First-principles data

## dissociation of gaseous SnF4(PH3) into SnF4 and PH3
ωB97M-V//ωB97X-D3(BJ) results
remark: not checked against measurements
0 K bond dissociation energy: 0.53 eV

## vapor-phase elimination of atomic Cl from GaCl3(PH3) to give GaCl2(PH3)
r²SCAN-D4//ωB97X-D3(BJ) results
remark: not checked against measurements
0 K bond dissociation energy: 4.27 eV

## dissociation of gaseous AlBr3(CO) into AlBr3 and CO
r²SCAN-D4//ωB97X-D3(BJ) results
remark: not checked against measurements
0 K bond dissociation energy: 0.56 eV

## dissociation of gaseous AsH2(CF3) into AsH2 and CF3
ωB97M-V//ωB97X-D3(BJ) results
remark: not checked against measurements
0 K bond dissociation energy: 2.76 eV

## dissociation of gaseous TaCl4(NC4H8) into TaCl4 and NC4H8, ligand: pyrrolidino
r²SCAN-D4//ωB97X-D3(BJ) results
remark: not checked against measurements
0 K bond dissociation energy: 3.23 eV

## vapor-phase elimination of atomic N from HC3N to give CHCC, parent molecule: cyanoacetylene
r²SCAN-D4//ωB97X-D3(BJ) results
remark: not checked against measurements
0 K bond dissociation energy: 8.16 eV

## gas-phase dissociation HfCp(NH2) → Hf(NH2) + Cp
CCSD(T)//ωB97X-D3(BJ) results
remark: not checked against measurements
0 K bond dissociation energy: 4.30 eV

## vapor-phase elimination of atomic Cl from WO2Cl2 to give WO2Cl
r²SCAN-D4//ωB97X-D3(BJ) results
remark: not checked against measurements
0 K bond dissociation energy: 4.73 eV

## gas-phase dissociation TaCl4(NMe2) → TaCl3(NMe2) + Cl
B2GP-PLYP-D3(BJ)//ωB97X-D3(BJ) results
remark: not checked against measurements
0 K bond dissociation energy: 3.90 eV

## vapor-phase elimination of atomic I from CoI2 to give CoI
B2GP-PLYP-D3(BJ)//ωB97X-D3(BJ) results
remark: not checked against measurements; includes a large, rough spin-orbit shift
0 K bond dissociation energy: 2.60 eV

## gas-phase dissociation Al(OEt)3 → Al(OEt)2 + OEt
r²SCAN-D4//ωB97X-D3(BJ) results
remark: not checked against measurements; a structure keeps a stray imaginary mode
0 K bond dissociation energy: 4.58 eV

## gas-phase dissociation GaMe2(CH2tBu) → GaMe2 + CH2tBu
PBE0-D3(BJ)//ωB97X-D3(BJ) results
remark: not checked against measurements
0 K bond dissociation energy: 2.99 eV

## vapor-phase elimination of atomic Br from CrBr3 to give CrBr2
r²SCAN-D4//ωB97X-D3(BJ) results
remark: not checked against measurements
0 K bond dissociation energy: 2.68 eV

## gas-phase dissociation MoCl3(NMe2) → MoCl2(NMe2) + Cl
PBE0-D3(BJ)//ωB97X-D3(BJ) results
remark: not checked against measurements
0 K bond dissociation energy: 3.43 eV

## gas-phase dissociation CHCl=CHCl → CHClCH + Cl, parent molecule: (Z)-1,2-dichloroethylene
PBE0-D3(BJ)//ωB97X-D3(BJ) results
remark: not checked against measurements
0 K bond dissociation energy: 4.03 eV

## gas-phase dissociation Si(allyl)H3 → Si(allyl)H2 + H
r²SCAN-D4//ωB97X-D3(BJ) results
remark: not checked against measurements
0 K bond dissociation energy: 3.70 eV